Computed values

1. elementary step SiH₂OC(CH₃)(CHC(CH₃)(O))(ads) → acac(ads) + SiH₂(ads) on the Ru(10-15) surface, acac: acetylacetonate: r2SCAN+rVV10//rev-vdW-DF2 (remark: the same calculation in rev-vdW-DF2 missed its lab check; only an estimate, as no saddle converged) activation barrier from the adsorbed reactant 0.41 eV
2. the reaction NH2NH* → NHNH* + H* on Mo(111): rev-vdW-DF2 (remark: this method missed its lab check) activation barrier from the adsorbed reactant 0.81 eV